{"formula": "polar Pca2₁ phase of ZrO2 with 12.5 cat.% Sc and F on 6.25% of anion sites", "case": "zero stress, one Zr28Sc4O60F4 special quasirandom structure (SQS)", "xc": "r2SCAN+rVV10", "Sc effective coordination number": 6.9, "average bond distance of Sc to its bonded neighbors [angstrom]": 2.150, "Zr effective coordination number": 6.7, "average bond distance of Zr to its bonded neighbors [angstrom]": 2.142, "O effective coordination number": 3.4, "average bond distance of O to its bonded neighbors [angstrom]": 2.139}
{"formula": "t-phase HfO2 (P42/nmc) with 6.25% Sc (cation-site basis) and 1.56% compensating O vacancies (O-site basis)", "case": "coherent with the (001) plane of the polar phase at -3% biaxial strain, in its own most stable orientation, one SQS supercell (Hf30Sc2O63)", "xc": "r2SCAN+rVV10", "Sc effective coordination number": 6.4, "average bond distance of Sc to its bonded neighbors [angstrom]": 2.145, "Hf effective coordination number": 6.6, "average bond distance of Hf to its bonded neighbors [angstrom]": 2.122, "O effective coordination number": 3.4, "average bond distance of O to its bonded neighbors [angstrom]": 2.123}
{"formula": "(Sc, Ta) co-doped monoclinic ZrO2 (P21/c) with 6.25% Sc and 6.25% Ta on the cation sites", "case": "zero stress, one Zr28Sc2Ta2O64 special quasirandom structure (SQS)", "xc": "r2SCAN+rVV10", "Sc effective coordination number": 6.5, "average bond distance of Sc to its bonded neighbors [angstrom]": 2.150, "Zr effective coordination number": 6.7, "average bond distance of Zr to its bonded neighbors [angstrom]": 2.140, "Ta effective coordination number": 6.7, "average bond distance of Ta to its bonded neighbors [angstrom]": 2.046}
{"formula": "antipolar orthorhombic Pbca Hf0.5Zr0.5O2 with a scandium cation fraction of 6.25% and a compensating oxygen-vacancy concentration of 1.56% of O sites", "case": "coherent with the (111) plane of the polar phase at +1% biaxial strain, in its own most stable orientation, one SQS supercell (Hf15Zr15Sc2O63)", "xc": "r2SCAN+rVV10", "Sc effective coordination number": 6.3, "average bond distance of Sc to its bonded neighbors [angstrom]": 2.151, "Hf effective coordination number": 6.8, "average bond distance of Hf to its bonded neighbors [angstrom]": 2.139, "Zr effective coordination number": 6.7, "average bond distance of Zr to its bonded neighbors [angstrom]": 2.152}